(110) monoclinic La2NSeF surface (C2/m), film thickness 15.1 Å | HSE | conduction band minimum below the vacuum level 1.88 eV